| Formula | Space group | Case | Method | Remark | A_iso(¹⁸³W) [MHz] |
|---|---|---|---|---|---|
| monoclinic Ga2O3 | - | W atom occupying a Ga lattice site, charge +2, spin 1/2, on the Ga site with 6 O at a mean 2.00 Å, about Cs symmetry, nucleus: W with 6 O at 1.91 to 2.07 Å, part of the defect and with the most spin | DD-PBE0 on HSE06 geometries | transition-metal guests' couplings missed their lab check; much of the isotropic part may be the PAW potential's error; the PAW potential made test molecules' isotropic parts too large; the orbital term is left out, and may be large; the isotropic part lacks core polarization | -163 |
| InGaZnO4 | P2/m | W atom occupying an In lattice site adjacent to a Ga vacancy defect, Ga and Zn ordered in rows, charge +2, spin 1, on the In site with 6 O at a mean 2.19 Å, about C1 symmetry, nucleus: W with 7 O at 1.79 to 2.44 Å, part of the defect, 4.5 Å from the atom with the most spin | PBEsol on HSE06 geometries | transition-metal guests' couplings missed their lab check; the PAW potential made test molecules' isotropic parts too large; the isotropic part lacks core polarization | -0.08 |